r²SCAN+rVV10 run on bare Mo(110) finished: work function = 4.75 eV
transition-state theory on r²SCAN+rVV10 run on amorphous Al2O3 with 7.2 OH/nm², reaction O-H* + MoO2Cl2 → O-MoO2Cl* + HCl at a full inhibitor layer of pivalic acid (bound by tBuCOOH + OH* → C5H9O2* + H2O; 3.6 per nm²), less one molecule per cell,, supercell area 1.11 nm², p_gas = 10 Pa (remark: not checked against measurements; from a constrained structure, not a true saddle; one patch of a glass that a learned potential made; the slab has a lower form; the true top may be higher; with estimated vibrations) finished: log10 of the net rate per site in s⁻¹, ignoring competing reactions (250 °C) = 0.2, log10 of the net rate per site in s⁻¹, ignoring competing reactions (400 °C) = 0.1, log10 of the net rate per site in s⁻¹, ignoring competing reactions (550 °C) = 0.1